{"formula": "Nb4Rh", "sg": "R-3m", "xc": "DFT-LDA", "remark": "doubtful: it includes the strain energy of another functional's geometry", "heat of formation [eV per atom]": -0.1}
{"formula": "ZnCd2Hg4STe6", "sg": "Cm", "xc": "optPBE-vdW", "remark": "doubtful: it includes the strain energy of another functional's geometry", "heat of formation [eV per atom]": -0.2}
{"formula": "Ta4AuC3", "sg": "P63/mmc", "xc": "optB88-vdW", "remark": "doubtful: it includes the strain energy of another functional's geometry", "heat of formation [eV per atom]": -0.6}
{"formula": "RuPdGaAl", "sg": "F-43m", "case": "Ni_{Al} center, 12.5% Ni", "xc": "vdW-DF2", "average DOS within approximately ±0.4 eV of the Fermi level [states/eV per atom]": 0.496}
{"formula": "Pd3As", "sg": "P1", "case": "As_{Pd}⁰ center (14-fold site), 32-atom cell, Pd-rich", "xc": "HSE06 hybrid DFT", "remark": "doubtful: it includes the strain energy of another functional's geometry", "formation energy [eV]": 3.7}
{"formula": "Sc4RuCu2Ga", "sg": "R-3m", "case": "Ga_{Sc}⁰ center (next to 4 Cu, 1 Ga, 3 Ru and 6 Sc), 32-atom cell, from the pure elements", "xc": "HSE06 hybrid DFT", "remark": "doubtful: it includes the strain energy of another functional's geometry", "formation energy [eV]": 0.5}
{"formula": "La3Rh2Ag2Ge4", "sg": "Immm", "case": "Pt substituting for Ag, 1 in 6", "xc": "PET-OMat-S (machine-learned potential)", "substitution energy E_sub [eV]": -1.6}
{"formula": "Ta4Rh3", "sg": "P6/mmm", "case": "neutral Ta vacancy (15-fold site), 28-atom cell", "xc": "DFT (PBEsol)", "average DOS within approximately ±0.4 eV of the Fermi level [states/eV per atom]": 0.730}
{"formula": "KInIBr2", "sg": "P1", "xc": "HISS+SOC", "calculated energy band gap [eV]": 2.0}
{"formula": "NiPdIr4Si4", "sg": "C2/m", "xc": "HISS", "calculated energy band gap [eV]": 0.0}
{"formula": "CaHfCu4Al2", "sg": "P-6m2", "case": "neutral Ca-on-Hf antisite, 32-atom cell, from the pure elements", "xc": "DFT (PBEsol)", "formation energy [eV]": 1.0}
{"formula": "Rb3PdF5", "sg": "P4/mbm", "case": "Cl_{F} center (next to 4 Rb), 1 in 20", "xc": "r2SCAN+D3(BJ)-ATM", "substitution energy E_sub [eV]": 1.6}